Simulation summary

[DFT (PBEsol)] Sc4RuCo2Zn [R-3m, #166]: formation energy = -0.40 eV per atom
[DFT (PBEsol)] MnCu2Ga [P4/mmm] (remark: not the ground state; doubtful: it relaxed to a cell whose proportions differ from the given one's by over 8%): formation energy = -0.03 eV per atom
[PET-OMat-S (machine-learned potential)] Cs2Ag2NiPdSe4 [Pmm2, #25]: formation energy = -0.35 eV per atom
[OFR2] VNi5Cu2 [I4/mmm] (remark: doubtful: it includes the strain energy of another functional's geometry): formation energy = -0.12 eV per atom
[rVV10] Pd2InTe [P-6m2, #187]: formation energy = -0.37 eV per atom
[DFT (PBEsol)] HfCoSi [R-3m]: formation energy = -0.42 eV per atom
[OFR2] MgRu4Ga3 [R-3m, #166] (remark: doubtful: it includes the strain energy of another functional's geometry): formation energy = -0.19 eV per atom
[BEEF-vdW] Ba3Zn2Sn4 [C2/m] (remark: doubtful: it includes the strain energy of another functional's geometry): formation energy = -0.55 eV per atom
[PET-MAD-S 1.6 (machine-learned potential)] Pb2Sn4BeCdTe8 [Fmmm]: formation energy = -0.28 eV per atom
[DFT (PBEsol)] Nb2V2C3N [R-3m, #166]: formation energy = -0.69 eV per atom
[DFT (PBEsol)] CaPb2O5 [C2/c, #15]: formation energy = -1.40 eV per atom
[DFT (PBEsol)] Pt3Al4 [R-3m, #166]: formation energy = -0.95 eV per atom
[GAM] Cr8Ru [I4/mmm, #139] (remark: doubtful: it includes the strain energy of another functional's geometry): formation energy = 0.22 eV per atom
[hybrid DFT (HSE06)] Y4SnPTe2 [P2/m] (remark: doubtful: it includes the strain energy of another functional's geometry): formation energy = -1.51 eV per atom
[PET-OMat-S (machine-learned potential)] TiTaCo6 [Fm-3m, #225]: formation energy = -0.25 eV per atom
[DFT (r2SCAN)] Mg3ZnS2Se2 [P3m1, #156]: formation energy = -1.37 eV per atom
[DFT (r2SCAN)] HfZr3Sn2As2 [P3m1, #156]: formation energy = -0.86 eV per atom
[DFT (PBEsol)] Pt5Au [P4/mmm, #123]: formation energy = 0.02 eV per atom
[DFT (LDA)] In5Al3As5Sb3 [R3m, #160] (remark: doubtful: it includes the strain energy of another functional's geometry): formation energy = -0.19 eV per atom
[DFT (PBEsol)] IrNi3Cu4 [Cmm2]: formation energy = 0.07 eV per atom
[r2SCAN+D3(BJ)] Hf3Zr2TiAg6 [Cmm2, #35] (remark: doubtful: it includes the strain energy of another functional's geometry): formation energy = -0.09 eV per atom
[DFT (r2SCAN)] Y2NiZn3 [Pmm2, #25]: formation energy = -0.42 eV per atom
[DFT (r2SCAN)] Sn2Cd3S3Se2 [R3m, #160] (remark: doubtful: it includes the strain energy of another functional's geometry): formation energy = -0.50 eV per atom
[DFT (PBEsol)] Rb4ZnCdGeSn [Cm, #8], Cm order with 50% unlike pairs: formation energy = -0.13 eV per atom